Computed values

missing O atom near the interface of a SiO₂ film on Si(001), distance to interface 2 = 5.4 Å, in a-SiO₂, Si coordination number 2 by r2SCAN (remark: one site in one model; shallow levels aren't counted) → charge state of lowest formation energy over the whole Si band gap 0.00 e
an N vacancy with added S near the interface of Si3N4 on Si(001), 0.1 Å into the Si from interface 1 by r2SCAN (remark: one site in one model; shallow levels aren't counted) → charge state of lowest formation energy over the whole Si band gap 1 e
an O vacancy near the interface of HfO2/SiO2 on Si(110), 2.2 Å into the amorphous SiO2 from interface 2, the first interface of SiO2 with HfO2, at a site bonded to 1 Hf + 1 Si by HISS (remark: one site in one model; shallow levels aren't counted) → charge state of lowest formation energy over the whole Si band gap 0.00 e
Si dangling bond (backed by two N and one O) with B in place of the Si near the interface of Si4O5N2 on Si(001), depth in a-Si₄O₅N₂ = 4.1 Å, relative to interface 1 by r2SCAN (remark: one site in one model; shallow levels aren't counted) → charge state of lowest formation energy over the whole Si band gap 0.00 e
Si dangling bond (backed by two Si and one O) with B in place of the Si near the interface of Al2O3 on Si(001), 0.6 Å inside the Si from interface 2, where its bottom (001) surface meets Al₂O₃ by TASK (remark: one site in one model; shallow levels aren't counted) → charge state of lowest formation energy over the whole Si band gap 0.00 e
N dangling bond (backed by two Si) near the interface of Si₂N₂O on Si(001), depth in a-Si₂N₂O = 4.6 Å, relative to interface 1 by HSE06 (remark: one site in one model; shallow levels aren't counted) → charge state of lowest formation energy over the whole Si band gap -1 e
Si dangling bond (backed by two Si and one O) with P in place of the Si near the interface of HfO2 on Si(001), 0.6 Å inside the Si from interface 2, where its bottom (001) surface meets HfO₂ by r2SCAN (remark: one site in one model; shallow levels aren't counted) → charge state of lowest formation energy over the whole Si band gap 0.00 e
O vacancy near the interface of a Hf₀.₅Zr₀.₅O₂ and SiO₂ bilayer on Si(001), Hf₀.₅Zr₀.₅O₂ outermost, 0.4 Å into the amorphous SiO2 from interface 3, the second interface of SiO2 with Hf0.5Zr0.5O2, at a site bonded to 1 Hf + 1 Si + 1 Zr by HSE06 (remark: one site in one model; shallow levels aren't counted) → charge state of lowest formation energy over the whole Si band gap 0.00 e
an O vacancy near the interface of ZrO2/SiO2 on Si(001), 2.2 Å into the amorphous SiO2 from interface 1, the upper (001) face of Si against SiO2, at a site bonded to 2 Si by r2SCAN (remark: one site in one model; shallow levels aren't counted) → charge state of lowest formation energy over the whole Si band gap 0.00 e